Calculations on Au2MoO4 (I41/amd) with DFT (PBE) yield an E_form of -1.04 eV per atom.
Calculations on Co4 La1 Tl4 (#87) with DFT (PBEsol) yield an E_form of 0.24 eV per atom.
With r2SCAN+U, we obtain for Cl4 W1 (#12) an E_form of -0.96 eV per atom. Experiment gives Cl4 W1 (rhombohedral) a formation enthalpy of -443.5 kJ/mol, or -0.9193 eV/atom (298 K).
With r2SCAN meta-GGA, we obtain for Ag1 Cs2 I6 Rh1 (#225) an E_form of -0.88 eV per atom.